Within PBEsol, the (10-10) rhombohedral F6 Ge1 K2 Mn1 surface in No. 148 (7.0 Å thick film) is found to have a γ_surf of 0.15 J/m².

Within HSE06, the (1 0 0) tetragonal K2 Nb1 O4 Rb1 surface in No. 121 (11.8 Å thick film) (remark: doubtful: it includes the strain energy of another functional's geometry) is found to have a γ_surf of 0.35 J/m².

Within mBEEF, a neutral vacant N site (site 3 of 3) in trigonal C3 Hf5 N3 Ti1 in No. 156 (supercell size: 36 atoms) is found to have a D(E) averaged from about 0.4 eV below to about 0.4 eV above E_F of 0.250 states/eV per atom.

Within PET-MAD-S 1.6 (machine-learned potential), substitutional Hg on the Al site (site 5 of 5) in tetragonal Al5 Co1 Ni3 Pt1 in No. 99 (1/20 substitution) is found to have an energy of substitution of 1.99 eV.

the (0 0 1) tetragonal Hf4 N4 Nb1 surface in No. 87 (4.5 Å thick film) was studied in PBEsol, where its γ_surf equals 1.89 J/m².

monoclinic Al1 K1 S2 in No. 15 was studied in LDA, where its computed band gap equals 3.09 eV.

Within TM, the (100) surface of BaGaSbF in P4/nmm (7.2 Å film) (remark: doubtful: it includes the strain energy of another functional's geometry) is found to have a γ_surf of 0.53 J/m².

Within r2SCAN, the (1 0 0) monoclinic Ge2 Ni1 Pd2 V1 surface in No. 11 (6.2 Å thick film) is found to have a vacuum work function of 4.60 eV.

The (001) surface of MgV4S8 in F-43m (4.9 Å film) was studied in LDA (remark: doubtful: it includes the strain energy of another functional's geometry), where its γ_surf equals 0.59 J/m².

A neutral vacant Rb site in hexagonal I1 O1 Rb3 in No. 194 (supercell size: 30 atoms) was studied in PBEsol+SOC, where its total spin magnetic moment of the cell equals 1 Bohr magnetons, its largest on-site spin moment equals 0.240 Bohr magnetons and its maximum magnitude of the site-projected orbital moment equals 0.006 Bohr magnetons.

the (1 0 1) tetragonal Ba1 Se4 Ti1 Zn1 surface in No. 125 (9.6 Å thick film) was studied in LDA, where its ionization potential (IP) equals 5.27 eV.

Cl substituting for Te (site 1 of 4) in TiMo3Te8 in Cm (1 in 16) was studied in r2SCAN+rVV10, where its lattice parameter a equals 7.145 angstrom, its cell parameter along the b axis equals 28.09 angstrom, its length of lattice vector c equals 3.549 angstrom, its doped-site bond distance d_avg, averaged over the 3 nearest neighbours equals 2.498 angstrom and its relative change in mean atomic volume equals -0.741 %.

Within BLYP, the (1 0 0) monoclinic Hf1 S4 Ti1 surface in No. 4 (11.6 Å thick film) (remark: doubtful: it includes the strain energy of another functional's geometry) is found to have a γ_surf of 0.25 J/m².

MnB2TiO6 in R-3 was studied in AK13, where its computed largest eigenvalue gap in the neighborhood of the Fermi level equals 1.911 eV and its computed occupied-unoccupied gap equals 1.911 eV.

Within HSE06, tetragonal As1 Np1 Te1 in No. 129 is found to have a largest on-site spin moment of 3.435 Bohr magnetons.

The (100) surface of Ti2PtAl3 in Cmmm (9.5 Å film) was studied in HSE06 (remark: doubtful: it includes the strain energy of another functional's geometry), where its γ_surf equals 2.10 J/m².

The (001) surface of FeAl in Imma (16.3 Å film) was studied in PBEsol, where its γ_surf equals 1.91 J/m².

Within HSE06, the (1 1 0) tetragonal Ba1 La2 Zn3 surface in No. 123 (5.3 Å thick film) is found to have a computed band gap of 0.00 eV.

Within r2SCAN+D3(BJ), orthorhombic Mo1 S1 Se1 in No. 51 is found to have a volume per atom of 19.2 Å3/atom.

Within PBEsol, tetragonal Ba1 In1 Sn1 Zn2 in No. 129 is found to have a formation energy of -0.42 eV per atom.

In3AsSSe2 in Pmn21 was studied in PBEsol, where its lowest optical-branch frequency at the BZ center (negative for an imaginary mode) equals 13.80 1/cm.

Within MS-B86bl, substitutional Zn on the Pd site (site 1 of 4) in tetragonal Pd9 Sb2 Ta1 in No. 123 (Zn doping level: 5.56%) is found to have a D(E) averaged from about 0.4 eV below to about 0.4 eV above E_F of 0.598 states/eV per atom.

Substitutional Cr on the Si site in orthorhombic Cu2 Mg1 S4 Si1 in No. 31 (1/4 substitution) was studied in PBEsol, where its total spin magnetic moment of the cell equals 1.995 Bohr magnetons and its largest on-site spin moment equals 1.978 Bohr magnetons.

A neutral vacant S site in a sheet of Ga3 In1 S1 Se3 (supercell size: 48 atoms) was studied in HSE06, where its vertical height h between the lowest and highest atoms equals 5.104 angstrom, its average outward displacement of the defect's nearest neighbors equals -0.171 angstrom and its largest displacement magnitude among host-lattice atoms equals 0.455 angstrom.